Calculated properties

We ran r²SCAN on Sc5SiS5 [C2/m] and found that its volume is 19.8 Å³ per atom.
When a random alloy of Ni0.5Mg0.5MoO4 [P2/c] is calculated with r2SCAN+U, the volume is 10.8 Å³ per atom.